First-principles data

Sn2SiGeS4Se4 (C2, No. 5) | PBEsol+D3(BJ) (remark: doubtful: it includes the strain energy of another functional's geometry) | ΔE_mix vs. C2 SnGeS2Se2 and C2 SnSiS2Se2: 0.646 meV atom⁻¹